Within r²SCAN on r²SCAN+rVV10 geometries, a surface Ru atom (bonded to 3 H and 9 Ru, and to Cl of the adsorbate; 0.1 Å above the adsorbate-free surface's top heavy atom; one of 3 alike) beside adsorbed atomic Cl on Ru(0001), with a full layer of H in fcc hollows (coverage 0.99 per nm²) is found to have a Bader effective charge of ruthenium in the ground state of 0.25 e and a Ru Bader charge (core-hole state, incl. hole charge) of -0.07 e.